| crystal | theory | remark | reaction enthalpy at 298 K [eV] |
|---|---|---|---|
| reaction Mo(CH2CHCH2)Cp(CO)2(g) + 3 CH3OH(g) → Mo(s) + 8/3 CH3CHCH2(g) + 3 HCHO(g) + 2 CO(g) | CCSD(T) with measured sublimation enthalpies | - | 2.49 |
| balanced reaction RuO4(g) + 4 CH3CH(CH3)OH(g) ⟶ Ru(s) + 4 H2O(g) + 4 CH3C(CH3)O(g) | ωB97M(2) with measured sublimation enthalpies | the same calculation in ωB97M-V missed its lab check | -4.87 |